Computed values

crystal; symmetry; system; theory; remark; formation energy from the elements [eV per atom]
1T-hafnium disulphide; -; 2D form, thickness 1 layer; MS2; doubtful: it includes the strain energy of another functional's geometry; -1.68
Au₈In intermetallic; C2/m; -; r2SCAN; -; -0.06
In4PAsSb2; Amm2; -; WC; -; -0.10
TaW₂Mo intermetallic; P4mm; -; HSE06; doubtful: it includes the strain energy of another functional's geometry; -0.12
scheelite LLF; -; -; LDA; doubtful: it includes the strain energy of another functional's geometry; -3.92
YPd₆Zn₅ intermetallic; Cmmm; -; SOGGA; doubtful: it includes the strain energy of another functional's geometry; -0.59
Pb₂MgGeSe₂S₂; C2; -; PBEsol; -; -0.63
lanthanum nickel germanide (LaNiGe); P6₃/mmc; -; r2SCAN; -; -0.75
Ac₂Cd₂AsPO₂; Imma; -; SevenNet-0 (machine-learned potential); -; -1.82
MgZr₃Sc₃Sn intermetallic; Pm; -; r2SCAN; -; -0.19
barium magnesium arsenide (Ba₂MgAs₂); Cmc2₁; -; MACE-MPA-0 (machine-learned potential); -; -1.03
Hf₂Ni₂Ga intermetallic; P4/mbm; -; SevenNet-0 (machine-learned potential); -; -0.61